Simulation summary

| formula | symmetry | case | method | remark | result |
|---|---|---|---|---|---|
| corundum (Al$_{2}$O$_{3}$) | - | complex formed by the Al vacancy and C substituting for Al, in its lowest form at each charge | HSEsol | not checked against measurements | V$_{rel}$ (q = -1, E$_{F}$ = VBM) 4.8 Å3; relaxation volume (charge state -1, electron reservoir at the CBM) -3.1 Å3 |
| quartz-type GeO$_{2}$ | - | interstitial La atom, in the lowest form on its migration path | HSE | a rival form or path lies close; depends on the cell's size; not checked against measurements | V$_{rel}$ (q = +3, E$_{F}$ = VBM) 17.9 Å3; relaxation volume (charge state +3, electron reservoir at the CBM) 44.8 Å3 |
| HfO$_{2}$ | Pca2$_{1}$, No. 29 | complex formed by Sc substituting for Hf and C substituting for O, in its lowest form at each charge | DD-r2SCAN | not checked against measurements | V$_{rel}$ (q = -1, E$_{F}$ = VBM) 6.9 Å3; relaxation volume (charge state -1, electron reservoir at the CBM) 5.1 Å3; ∂E^f/∂ε$_{biax}$, (001) plane, tensile ε > 0, q = -1, E$_{F}$ = VBM -70 meV/%; ∂E$_{form}$/∂ε for [100] uniaxial loading with free lateral relaxation, tensile strain positive, charge -1, Fermi energy at the VBM 86 meV/% |
| monoclinic ZrO$_{2}$ | - | complex formed by Ta substituting for Zr and Cl substituting for O, in its lowest form at each charge | DD-r2SCAN | not checked against measurements | V$_{rel}$ (q = +1, E$_{F}$ = VBM) -1.2 Å3; relaxation volume (charge state +1, electron reservoir at the CBM) -0.8 Å3 |
| ZrHfO$_{4}$ | Pc, No. 7 | complex formed by Y substituting for Hf and Ta substituting for Hf, an ordered alloy, in its lowest form at each charge | DD-r2SCAN | not checked against measurements | V$_{rel}$ (q = -1, E$_{F}$ = VBM) 5.6 Å3; relaxation volume (charge state -1, electron reservoir at the CBM) 3.4 Å3 |
| 3C-SiC | F-43m | S on Si's site next to a vacancy of Si, in the lowest form on its migration path | GGA-PBEsol | not checked against measurements | V$_{rel}$ (q = +1, E$_{F}$ = VBM) -9.6 Å3; relaxation volume (charge state +1, electron reservoir at the CBM) -10.3 Å3 |
| wurtzite GaN | P6$_{3}$mc, No. 186 | complex formed by Li substituting for Ga and As substituting for N, in its lowest form at each charge | HSEsol | not checked against measurements | relaxation volume of the defect with charge 0 8.9 Å3; biaxial strain coefficient of the formation energy, (001) plane, tensile strain positive, charge state q = 0 -46 meV/%; minimum ∂E$_{form}$/∂ε over orientations, uniaxial tension along [100] with lateral relaxation, charge state 0 -97 meV/%; highest slope of formation energy vs. tensile strain among defect orientations, uniaxial stress along [100], charge 0 131 meV/% |
| c-BN | - | interstitial Ge atom, in the lowest form on its migration path | HSE | a rival form or path lies close; not checked against measurements | V$_{rel}$ (q = +2, E$_{F}$ = VBM) 20.7 Å3; relaxation volume (charge state +2, electron reservoir at the CBM) 21.8 Å3 |
| rhombohedral AlLaO$_{3}$ | R$\bar{3}$c, No. 167 | Zn substituting for Al, in its lowest form at each charge | r²SCAN | rough, as the host's stress is far from linear; not checked against measurements | V$_{rel}$ (q = +1, E$_{F}$ = VBM) 6.0 Å3; relaxation volume (charge state +1, electron reservoir at the CBM) 5.1 Å3 |
| low quartz (SiO$_{2}$) | - | complex formed by Sn substituting for Si and C substituting for Si, in its lowest form at each charge | DD-r2SCAN | not checked against measurements | V$_{rel}$ (q = +1, E$_{F}$ = VBM) -1.2 Å3; relaxation volume (charge state +1, electron reservoir at the CBM) 19.5 Å3 |
| zinc-blende GaAs | F$\bar{4}$3m, No. 216 | interstitial Mo atom, in its lowest form at each charge | HSE | - | relaxation volume of the defect with charge 0 6.2 Å3; biaxial strain coefficient of the formation energy, (001) plane, tensile strain positive, charge state q = 0 -32 meV/%; strain derivative of the defect formation energy under uniaxial tension along [110], charge state 0 -16 meV/% |
| monoclinic Ga$_{2}$O$_{3}$ | - | complex formed by interstitial Ga and Mg substituting for Ga, in its lowest form at each charge | HSE | not checked against measurements | V$_{rel}$ (q = +2, E$_{F}$ = VBM) 11.3 Å3; relaxation volume (charge state +2, electron reservoir at the CBM) 26.2 Å3; ∂E^f/∂ε$_{biax}$, (001) plane, tensile ε > 0, q = +2, E$_{F}$ = VBM -58 meV/%; ∂E$_{form}$/∂ε for [100] uniaxial loading with free lateral relaxation, tensile strain positive, charge +2, Fermi energy at the VBM -58 meV/% |